Simulation summary

Compound & Case & Theory & Remark & C 1s core ionization energy (relative to the vacuum level of the surface with no adsorbate, calibrated using one experimental peak) [eV] \\
\hline
α-cristobalite SiO$_{2}$(101) surface with 4.9 Cl atoms per nm² & C atom (in CH3; bonded to 3 H, and to Si of the surface) of reacted GaMe3 (split into C2H6ClGa (with Cl from the slab, with no bond to the surface) and CH3 (on Si)), at a coverage of 0.61/nm² & HSE06 ΔSCF on r²SCAN+rVV10 geometries & its lab check passed, but had no case like this; other products may be lower & 289.67 \\